| formula | space group | method | remark | electron band mass [m_e] |
|---|---|---|---|---|
| As2CsH4Rb | Pm | DFT (PBEsol) | - | 0.31 |
| SrBe2As2 | I4/mmm | BEEF-vdW | - | 0.56 |
| Rb2ZrCl2Br4 | C2/m | mTASK | doubtful | 3.58 |
| Y2Ga2Al3As7 | R3m | DFT (PBEsol) | - | 0.09 |